Calculated properties

amorphous In-Ga-O with In:Ga = 1:1, O atom (neighbours Ga at 1.82 Å (which has 4 O), Ga at 1.93 Å (5 O), In at 2.20 Å (5 O)), defect-free, quenched sample 2 by HSE06 ΔSCF on r²SCAN geometries (remark: not checked against measurements; a learned potential made the glass) => core-level O 1s binding-energy shift (relative to its element's mean in the defect-free film) -0.04 eV
bare Co(0001), reaction HfCl4 → HfCl3* + Cl* at a full inhibitor layer of butanethiol (bound by BuSH → C4H9S* + ½ H2; 6.1 per nm²), less one molecule per cell,, 1.47 nm² cell, gas at 10 Pa by transition-state theory on rev-vdW-DF2//r²SCAN+rVV10 (remark: not checked against measurements; from a constrained structure, not a true saddle; the top may be a constrained point on the way into the layer; with estimated vibrations) => Arrhenius activation energy of the reaction from the adsorbed state (250 °C) 1.15 eV, log10 of the rate constant of the reaction from the adsorbed state in s⁻¹ (250 °C) 1.0, log10 of the reverse rate constant in s⁻¹ (250 °C) 2.2, log10 of the forward rate per site in s⁻¹, ignoring the reverse reaction (250 °C) -8.9
Cu(hfac) adsorbed on Al-terminated θ-CuAl2(001), hfac: hexafluoroacetylacetonate by rev-vdW-DF2 => longest C-C bond length within the adsorbate 1.53 Å, longest C-F bond length within the adsorbate 1.37 Å
amorphous HfO2 with 6.7×10¹⁴ OH/cm², reaction MoO2Br2 → MoO2Br* + Br*, 1.19 nm² cell, gas at 10 Pa by transition-state theory on r²SCAN+rVV10 (remark: this method missed its lab check on sticking probabilities; a lower path may exist; one patch of a glass that a learned potential made; other bonds change too; the product can fall back, so it assumes a further step that takes 1 s; the saddle may be that of another motion; with estimated vibrations) => log10 of the net rate per site in s⁻¹, ignoring competing reactions (150 °C) -1.7, log10 of the net rate per site in s⁻¹, ignoring competing reactions (250 °C) -1.2, log10 of the net rate per site in s⁻¹, ignoring competing reactions (350 °C) -1.0, log10 of the net rate per site in s⁻¹, ignoring competing reactions (450 °C) -1.8
gaseous Ir(OAc), name: (acetato)iridium by CCSD(T)//ωB97X-D3(BJ) (remark: not checked against measurements; a ground state's spin is unsure; spin-contaminated) => adiabatic electron affinity (the anion is rearranged) 1.95 eV, anion vertical detachment energy (the anion is rearranged) 2.46 eV
WF6 adsorbed at the hydroxylated (111) facet of bixbyite-structured Y2O3 bearing 3.1 bridging OH groups per nm², coverage 0.52 per nm², intact by r²SCAN+rVV10 (remark: not checked against measurements; a bond of the surface opens) => adsorption energy (negative if bound) -3.56 eV
amorphous SiO2 with 4.1×10¹⁴ OH/cm², reaction MoF6 → MoF5* + F* at a full inhibitor layer of acetylacetone (enol) (bound by Hacac → C5H7O2* + H*; 0.7 per nm²), 1.45 nm² cell, gas at 10 Pa by transition-state theory on HSE06-D3(BJ)//r²SCAN+rVV10 (remark: not checked against measurements; a product has no bond to the surface, and might desorb; from a constrained structure, not a true saddle; one patch of a glass that a learned potential made; the product can fall back, so it assumes a further step that takes 1 s; the slab has a lower form; with estimated vibrations) => log10 of the net rate per site in s⁻¹, ignoring competing reactions (250 °C) -3.0, log10 of the net rate per site in s⁻¹, ignoring competing reactions (400 °C) -3.2, log10 of the net rate per site in s⁻¹, ignoring competing reactions (550 °C) -4.8
adsorbate-free Ge(100)-p(2×2), buckled dimers, etch step CF4(g) → CF3 (on 1 Ge) + F (on 1 Ge) (CF4 breaking its C-F bond), 1.28 nm² cell by r²SCAN+rVV10 (remark: not checked against measurements) => adsorption energy before reaction (negative if bound) -0.22 eV, reaction energy (from the separated reactants to the product) -1.44 eV